First-principles data

Calculations on an O atom (neighbours In at 2.04 Å (which has 6 O), In at 2.07 Å (6 O), In at 2.12 Å (6 O)) in amorphous indium gallium oxide with an atomic In:Ga ratio of 3:1 (defect-free quenched configuration #3, spectral broadening 1 eV, measured ZnO peak used as the energy calibration standard) with r2SCAN with a full core hole (remark: such values missed their lab check; a learned potential made the glass) yield an O K-edge absorption threshold (taken at a cross-section of 0.25 Mb) of 531.29 eV, a normalized first moment of the O K-edge XAS spectrum over 528–548 eV of 538.46 eV, an O K-edge XAS peak position (1st of 4 peaks) of 533.6 eV, an O K-edge XAS peak position (peak 2 of 4) of 535.3 eV, a hν at O K-edge XAS peak 3 of 4 of 538.1 eV and a photon energy of the 4th of 4 absorption maxima at the oxygen K edge of 539.8 eV.
Calculations on the CoH(CO)3···AlH2(CH2CHCH2) product complex formed by gas-phase ligand exchange between Co(CH2CHCH2)(CO)3 and AlH3 (in the singlet electronic state) with r2SCAN-D4//ωB97X-D3(BJ) (remark: not checked against measurements) yield a 298 K enthalpy referenced to the isolated reactants of -86.2 kJ/mol.
With r2SCAN meta-GGA, we obtain for an O vacancy in the near-interface region of crystalline monoclinic HfO2(001) on amorphous SiO2 (within a-SiO2, 4.6 Å beyond interface 2, first shell of 2 Si) (remark: one site in one model; not converged with the cell's size; the same calculation in HSE06 missed its lab check) an effective correlation energy U for defect charge q = +1 of -0.86 eV.
With LAK on r2SCAN geometries, we obtain for Se-doped InAs (F-43m, 5.6×10²⁰ cm⁻³, 3.12% of As sites substituted) (without spin-orbit coupling, r2SCAN+rVV10 cell size and shape kept as before doping, periodically spaced neutral dopants) (remark: the same calculation in HSE06 missed its lab check) a Moss–Burstein shift from rigid-band filling of the pure host to the same electron concentration of 1.291 eV, an electron optical mass (pristine host, rigid-band model, same carrier concentration) of 0.251 m_e and an unscreened intraband plasma energy ħω_p of the dopant-free host with the Fermi level rigidly shifted to the same electron density of 1.75 eV.
Calculations on an O atom (bonded to 2 In and 2 Zn; 2.86 Å from the defect) at interstitial H (charge -1; as H on metal; nearest metals Zn at 1.8 Å, Ga at 1.8 Å, In at 2.1 Å, In at 2.7 Å and Zn at 3.1 Å) in amorphous-phase InGaZnO4 with r2SCAN meta-GGA (remark: not checked against measurements; a learned potential made the glass; usually not the lowest form at this charge; without the cell's charged background, about 0.2 eV higher per unit of positive charge; with the core hole its sign may differ) yield an O 1s binding energy shift without final-state effects, relative to the O average in the defect-free film of -0.36 eV and an initial-state O 1s core-level binding energy shift relative to the same atom in the defect-free structure of -0.12 eV.
With a collision-limit estimate on CCSD(T)//PBE0-D3(BJ) with Lindemann falloff, we obtain for the gas-phase reaction ZrI4 → ZrI3 + I (remark: not checked against measurements) a log10 of the upper limit to the rate constant in s⁻¹ at 300 °C in 100 Pa of N2 of -13.6.
With G0W0 from r2SCAN + r2SCAN+rVV10 relaxation energies, we obtain for a Ru dopant on a Mo site (RuMo) in 2H-MoSe2 (remark: less sure for a partly filled d or f shell; not converged with the cell's size; not checked against measurements) a (0/1+) level relative to the valence band maximum of 0.55 eV and a (1−/0) level relative to the valence band maximum of 1.19 eV.
With LAK on r2SCAN geometries, we obtain for an O atom (bonded to 1 In and 3 Ga; 3.56 Å from the defect) at interstitial H (charge +1; as a hydroxyl; nearest metals Ga at 2.4 Å, In at 2.4 Å, In at 2.7 Å, Zn at 2.8 Å and Zn at 3.0 Å) in a-InGaZnO (In:Ga:Zn = 2:1:2) (remark: such values missed their lab check; a learned potential made the glass) a ¹⁷O quadrupole coupling C_Q (eQV_zz/h) of 2.88 MHz.